First-principles data

[SevenNet-0 (machine-learned potential)] NbAgCu4 [F-43m]: lowest zone-centre optic mode frequency (negative when imaginary) = 69.09 cm⁻¹
[DFT-r2SCAN] CaIn2Zn3 [P4/mmm]: average volume per atom = 21.4 A^3/atom
[AM05] Sc2AgGa [Fm-3m]: average volume per atom = 19.0 A^3/atom
[rSCAN] Sr2CAs2ClBr [Cm] (remark: doubtful: it includes the strain energy of another functional's geometry): ΔHf = -1.16 eV per atom